Simulation summary

formula  symmetry  case  theory  remark  thermoelectric power (TEP) at 900 K with doping of 1e+18 per cubic centimetre [μV/K]  thermoelectric power (TEP) at 900 K with doping of 1e+19 per cubic centimetre [μV/K]  thermoelectric power (TEP) at 900 K with doping of 1e+20 per cubic centimetre [μV/K]  thermoelectric power (TEP) at 900 K with doping of 1e+21 per cubic centimetre [μV/K]
hexagonal CsDyS₂  #194  negative charge carriers (e⁻)  r2SCAN + SOC  -  -656  -458  -263  -96
W2NiB2  Immm  holes  r2SCAN + SOC  The undoped crystal's own electrons and holes change the coefficient by 10 μV/K or more up to 10²¹ per cm³ at 300 K, up to 10²¹ at 600 K and up to 10²¹ at 900 K, and the second set's often at heavier doping and lower temperature too. Those values hang on the overlap, and on giving electrons and holes the same relaxation time. r2SCAN can close a real gap. HSE06 gives these bands no gap  15  15  17  32
orthorhombic Th₂O(PO₄)₂  #64  free holes  HSE06 + SOC  -  781  583  385  194
rhombohedral Li₂BaMg₂Ge₂  #166  free holes  HSE06 + SOC  -  -45  -39  21  74